crystal, functional, result
free-standing 2H-MoTe2 ML with W at one Mo site and an H atom adsorbed beside it, r2SCAN+rVV10, stable charge state at midgap Fermi level 1 e
an adatom of S on free-standing monolayer InSe, HSE06, stable charge state at midgap Fermi level 0.00 e; exclusively stable charge state 0.00 e
C_Se in the top Se plane paired with the nearest-site C_Se in the bottom plane of free-standing ML 2H-WSe2, r2SCAN+rVV10, stable charge state at midgap Fermi level -1 e
substrate-free 1L-GaSe with one adsorbed Pt atom, dielectric-dependent range-separated hybrid r2SCAN, stable charge state at midgap Fermi level 0.00 e; most positive stable charge state 1 e; lowest thermodynamically stable charge state -2 e
adsorbed Al atom on an isolated single layer of 2D antimony in the buckled honeycomb phase, dielectric-dependent range-separated hybrid r2SCAN, stable charge state at midgap Fermi level 0.00 e; most positive stable charge state 1 e; lowest thermodynamically stable charge state -1 e
OH on S's site in free-standing monolayer SnS (puckered), dielectric-dependent range-separated hybrid r2SCAN, stable charge state at midgap Fermi level 1 e; most positive stable charge state 1 e; lowest thermodynamically stable charge state -1 e
Zr_S point defect in suspended monolayer 2H-WS2, HSE06, stable charge state at midgap Fermi level 0.00 e; most positive stable charge state 1 e; lowest thermodynamically stable charge state 0.00 e
free-standing single layer of 1T-ZrS2 with one adsorbed palladium atom, rev-vdW-DF2, stable charge state at midgap Fermi level 0.00 e